Calculated properties

formula & symmetry & system & experiment & method & remark & result \\
\hline
Gd$_2$GaHf$_3$N$_3$ & C2/m, #12 & - & - & r2SCAN meta-GGA & the magnetic order is undecided & net magnetic moment 0.00 μB/atom \\
Ti$_3$Mo$_2$N$_5$ & P6$_3$/mmc, #194 & - & - & r2SCAN meta-GGA & - & calculated band gap 0.00 eV \\
Be$_{11}$Al$_2$Si$_{11}$P$_{24}$ & P1, #1 & (001) facet & - & r2SCAN meta-GGA & - & surface energy 1.08 J/m2 \\
ScGaTe$_3$ & Cmc2$_1$, #36 & - & - & r2SCAN meta-GGA & - & shear modulus 12 GPa; Young's modulus 31 GPa \\
Pb$_8$Cr$_7$OsO$_{32}$ & P1, #1 & - & - & r2SCAN meta-GGA & - & volume 14.8 Å³/atom \\
MgBeAlSi2P5 & P1 & - & - & HSE06 hybrid DFT & - & volume 19.1 Å³/atom \\
YRu2P2 & I4/mmm & (001) surface & - & r2SCAN meta-GGA & - & work function 2.57 eV \\
In$_4$SbAsP$_2$ & C2, #5 & (102) facet & - & r2SCAN+rVV10 & - & ionization energy 5.14 eV \\
xenotime-type LuAsO$_4$ & - & - & - & HSE06 hybrid DFT & - & calculated least direct gap 5.98 eV \\
Co$_4$Ga & P$\bar{1}$, #2 & - & - & r2SCAN meta-GGA & - & density 8.90 g/cm³; energy above competing phases 52 meV/atom; cohesive energy 4.37 eV/atom; states at Fermi level 0.69 per eV per atom \\
2H-LiNbS$_2$ & - & (11$\bar{2}$0) facet, against: TiO2 & - & band alignment (HSE06, as a correction to r2SCAN+rVV10) & - & barrier for electrons from rutile TiO2 by HSE06 1.92 eV; barrier for holes from rutile TiO2 by HSE06 -4.16 eV; limiting barrier from rutile TiO2 by HSE06 -4.16 eV \\
delta-Pd2Al3 & P-3m1 & - & - & r2SCAN+rVV10 & - & formation energy -0.79 eV/atom \\
LiMgAlTeO$_6$ & R3, #146 & - & - & r2SCAN meta-GGA & - & volume 9.7 Å³/atom \\
ordered Sr$_{0.5}$Ca$_{0.5}$F$_2$ & P4/mmm, #123 & (101) facet & - & r2SCAN meta-GGA & - & surface energy 0.45 J/m2 \\
LiLu$_{15}$Ti$_7$WO$_{40}$ & P1, #1 & - & - & r2SCAN meta-GGA & - & density 7.08 g/cm³; energy above competing phases 93 meV/atom; cohesive energy 6.96 eV/atom \\
scheelite ThGeO$_4$ & - & - & bulk modulus 184 GPa (scheelite) & r2SCAN meta-GGA & - & bulk modulus 189 GPa \\